First-principles data

DFT (PBEsol) run on AlBP2 in Pmn21, neutral P vacancy (4-fold site), 32-atom cell, from the pure elements finished: ΔEf = 1.92 eV
TM run on NbCoNiAl in F-43m, neutral Al-on-Ni antisite, 32-atom cell, from the pure elements (remark: doubtful: it includes the strain energy of another functional's geometry) finished: ΔEf = 0.69 eV
r2SCAN+rVV10 run on PbNiNa₂O₄ in #10, neutral hydrogen at an interstitial site, supercell size: 32 atoms, reference: pure elements (remark: doubtful: it includes the strain energy of another functional's geometry) finished: ΔEf = 0.44 eV
HSE06+D3(BJ) run on ZrSnPt2S8 in P-3m1, neutral Sn-on-S antisite (site 2 of 4), 36-atom cell, from the pure elements (remark: doubtful: it includes the strain energy of another functional's geometry) finished: ΔEf = 2.08 eV
PET-OMat-S (machine-learned potential) run on Pt₂Sn₂HfS₁₀ in #156, neutral sulfur-on-platinum antisite defect (site 2 of 2), supercell size: 45 atoms, reference: pure elements (remark: doubtful: it includes the strain energy of another functional's geometry) finished: ΔEf = 2.82 eV
r2SCAN+D3(BJ)+SOC run on Sn₆InCu₃Au₂ in #8, neutral copper vacancy (next to 1 Au, 1 Cu and 6 Sn), supercell size: 36 atoms, reference: pure elements (remark: doubtful: it includes the strain energy of another functional's geometry) finished: ΔEf = 0.32 eV
hybrid DFT (HSE06) run on AlGa₂N₃ in #115, neutral hydrogen at an interstitial site, supercell size: 48 atoms, reference: pure elements (remark: doubtful: it includes the strain energy of another functional's geometry) finished: ΔEf = 3.55 eV
MACE-MPA-0 (machine-learned potential) run on Ir₆ScSi₄ in #187, neutral iridium vacancy (4-fold site), supercell size: 33 atoms, reference: pure elements finished: ΔEf = 1.29 eV
DFT (LDA) run on Cr₅Mo₄ in #139, neutral chromium vacancy (14-fold site), 27-site supercell, μ_Mo at the Mo-rich limit (remark: doubtful: it includes the strain energy of another functional's geometry) finished: ΔEf = 2.88 eV
DFT (LDA) run on Mg2CoAl3 in P63/mmc, neutral Al vacancy, 36-atom cell, from the pure elements (remark: doubtful: it includes the strain energy of another functional's geometry) finished: ΔEf = 1.29 eV
DFT (LDA) run on Sc5AlN6 in P-3m1, neutral N vacancy (site 3 of 3), 48-atom cell, from the pure elements (remark: doubtful: it includes the strain energy of another functional's geometry) finished: ΔEf = 4.02 eV
DFT (r2SCAN) run on ordered Ta₀.₁₈₇₅Nb₀.₈₁₂₅ in #38, neutral niobium-on-tantalum antisite defect (next to 6 Nb and 2 Ta), 32-site supercell, μ_Ta at the Ta-rich limit finished: ΔEf = -0.02 eV